Q: What does PET-OMat-S (machine-learned potential) give for HfMoTaW (F-43m)?
A: The bulk modulus is 192 GPa.

Q: What does PET-OMAD-S (machine-learned potential) give for CuRhScZr (F-43m)?
A: The bulk modulus is 130 GPa.